| Crystal | Symmetry | System | Theory | Result |
|---|---|---|---|---|
| hexagonal Li26AgBi9 | P-62m | - | r2SCAN+rVV10 | formation energy -0.59 eV atom⁻¹ |
| orthorhombic Mn2AlGe2 | Cmce | - | DFT-r2SCAN | calculated energy band gap 0.00 eV |
| monoclinic SrTi3Au5 | P2_1/m | - | DFT-r2SCAN | calculated density 11.19 g/cm3; energy relative to the most stable decomposition products 46 meV per atom; cohesive energy of the solid 4.20 eV atom⁻¹; DOS at EF 0.59 per eV per atom |
| tetragonal TaFe2Rh | P4/nmm | - | DFT-r2SCAN | calculated density 11.91 g/cm3; energy relative to the most stable decomposition products 48 meV per atom; cohesive energy of the solid 5.90 eV atom⁻¹; DOS at EF 0.51 per eV per atom |
| rhombohedral CaC2 | R-3m | (10-14) face | DFT-r2SCAN | specific surface energy 0.24 J/m2 |
| W2O5I2 | C2/c | - | r2SCAN+D4 | volume 20.1 Å^3/atom |
| AuTaO4 | Pbcm | - | DFT-r2SCAN | volume 12.8 Å^3/atom |
| monoclinic PmP2O6Br | P2_1 | - | r2SCAN+rVV10 | formation energy -2.64 eV atom⁻¹ |
| orthorhombic AlGe5 | Cmcm | - | DFT-r2SCAN | formation energy 0.02 eV atom⁻¹ |
| tetragonal W2CuSn | P4/nmm | - | DFT-r2SCAN | total magnetic moment per atom 0.00 μ_B/atom |
| orthorhombic Ti4MnIn2Ga | Pmmm | (100) face | DFT-r2SCAN | specific surface energy 1.52 J/m2 |
| monoclinic Fe3ScO6 | P2_1 | - | r2SCAN+U | volume 11.1 Å^3/atom |